First-principles data

r2SCAN+rVV10 predicts that SnHg2Cl6 (C2/m) has a ΔEf of -0.95 eV/atom.